Crystal, Symmetry, Case, Method, Remark, Result, observed
Pb8MgAu, C222, -, GGA-PBE, doubtful, N(E_F) 0.491 states/eV per atom, -
VB, Cmcm, on the lattice of MoB, r²SCAN, -, theoretical band gap E_g 0.0 eV, "unstrained VB (Cmcm): band gap 0 eV (metallic, no gap)"